Simulation summary

initially bare α-quartz SiO2(0001), closed by siloxane bridges, then modified (added HF: 0.7 per nm²), recoil ejection of F from the surface, kick along the outward normal to the F atom, which has 1 F-Si bond to the surface and is outermost, 1.44 nm² cell at 0 K, one trajectory after a recoil of 8.162 eV; r2SCAN molecular dynamics; spin moment inside the atomic spheres of the fluorine at 6.22 fs: 0.00 Bohr magnetons; spin moment inside the atomic spheres of the fluorine at 13.91 fs: 0.00 Bohr magnetons; spin moment inside the atomic spheres of the fluorine at 22.9 fs: 0.41 Bohr magnetons; spin moment inside the atomic spheres of the fluorine at 34.9 fs: 0.59 Bohr magnetons; spin moment inside the atomic spheres of the fluorine at 51.4 fs: 0.59 Bohr magnetons
pseudomorphic V on clean Ta-terminated θ-TaN(0001); GGA-PBEsol (remark: the same calculation in r2SCAN+rVV10 missed its lab check on wetting; the program warned about an electronic state; a layer relaxed to another structure in this method); −E_ads per atom for the first monolayer, relative to free atoms (positive = bound): 5.72 eV
a-InGaZnO (In:Ga:Zn = 2:1:1), Zn atom (bonded to 5 O at 2.01 to 2.15 Å), sample 1, generated by quenching, no defect introduced; r2SCAN with semicore states (remark: such values missed their lab check; a learned potential made the glass); ⁶⁷Zn quadrupole coupling constant (C_Q): -9.2 MHz
initially bare wurtzite ZnO(10-10), after adsorbing 3.0 HF per nm², removal of one surface atom as ZnF2(g), 1.34 nm² cell; HSE06//r2SCAN+rVV10 (remark: not checked against measurements; an upper bound); ΔE_rem (minimum over sites found, any ligands supplied by the surface): 3.11 eV
TiO2 (structure type: anatase), (101) film, -0.5% epitaxial strain, C2/m structure; HSE06 on r2SCAN+rVV10 geometries (remark: not checked against measurements); calculated electronic band gap: 3.69 eV
the gas-phase dissociative electron attachment e⁻ + GaMe(O2CH) → Ga(O2CH) + CH3⁻; r2SCAN-D4//ωB97X-D3(BJ) (remark: not checked against measurements); thermochemical onset at 0 K: 1.22 eV
the transition state in the aqueous cleavage of the Ga-O bond of GaF2(H2O)-OGa(OH)2(H2O) (a cluster model of Ga2O3) by OH⁻, 3 further explicit waters, etchant at 1 mol/L, hydrolysis; at this point: Ga-O breaks; B3LYP-D4/C-PCM; Ga–O_LG distance (LG: leaving group): 2.749 Å; abs(ν_imag): 49 cm-1
an O vacancy with added S near the interface of amorphous Al2O3 on amorphous InGa3Zn2O8, 0.7 Å into the amorphous Al2O3 from interface 1; HISS (remark: one site in one model; not checked against measurements); binding energy Eb referenced to an isolated S atom, positive for a bound state, with the defect charge unchanged at 0: 5.60 eV
zinc-blende SiGe (F-43m), vacancy of Ge next to a vacancy of Si, an ordered alloy, charge -1, spin 1/2, about C1 symmetry, nucleus: Ge with 3 Si at 2.39 to 2.41 Å, with the most spin; r2SCAN on HSE06 geometries (remark: the ground state is unsure; sensitive to the k-mesh); Voronoi spin population of the atom: 0.269 electrons
H_i in a-In-Zn-O (In:Zn = 1:5), q = +1, H attached to an O that binds Zn at 2.01 Å, 2.03 Å and 2.19 Å, with the second-nearest O 1.72 Å from H; r²SCAN (remark: a learned potential made the glass; this method's wavenumbers just missed their lab check); O-H stretching frequency in the harmonic approximation: 3294 cm-1; O–H bond length: 0.984 Å; Bader charge on H: 0.60 e
isolated Rh atom on a suspended pristine 1T-ZrS2 monolayer; rev-vdW-DF2 on r2SCAN+rVV10 geometries (remark: not checked against measurements; may not be converged); through-plane migration barrier across the sheet from the landing site: 2.12 eV
an isolated pair of neutral I and Au atoms, lowest electronic state found, spin-unrestricted; scalar-relativistic r2SCAN; number of unpaired electrons (nα − nβ) at r = 1.8 Å: 0.00; number of unpaired electrons (nα − nβ) at r = 2 Å: 0.00; number of unpaired electrons (nα − nβ) at r = 2.2 Å: 0.00; number of unpaired electrons (nα − nβ) at r = 2.4 Å: 0.00